Simulation summary

We ran BEEF-vdW on Ca2Ti2S5O [Fmm2] (remark: doubtful: it includes the strain energy of another functional's geometry) and found that its alloy formation enthalpy from the I4/mcm parent compounds CaTiO₃ and CaTiS₃ is 45.65 meV atom⁻¹.
When Ca2Ti2S3O3 [Fmm2] is calculated with PBEsol (remark: doubtful: the cell and its end members may not have kept one structure), the alloy formation enthalpy from the I4/mcm parent compounds CaTiO₃ and CaTiS₃ is 32.99 meV atom⁻¹.
We ran HSE06 on Ca₂O₅STi₂ [No. 42] (remark: doubtful: the cell and its end members may not have kept one structure) and found that its alloy formation enthalpy from the I4/mcm parent compounds CaTiO₃ and CaTiS₃ is -6.180 meV atom⁻¹.